formula & symmetry & case & theory & remark & result \\
\hline
HfNbN2 & P-6m2 & 1 + 1 superlattice & DFT-PBEsol & - & transverse speed of sound in a polycrystal 3.924 km/s; elastic Debye temperature 585.6 K \\
tetragonal AgLiO4Sr2 & P4/mmm & +3% uniaxial strain along [001], other dimensions held & DFT-HSE06 & - & calculated smallest direct gap 2.466 eV; energy relative to the unstrained cell 6.297 meV/atom; uniaxial stress, positive in tension 4.768 GPa \\
Ti6Zn2Al3In & I4mm & - & DFT-r2SCAN & - & formation energy -0.3 eV per atom \\
rhombohedral Nb2W5 & R-3m & +0.5% biaxial strain in the (0001) plane & PET-MAD-S 1.6 (machine-learned potential) & without LO-TO splitting & highest zone-center phonon 206 cm⁻¹ \\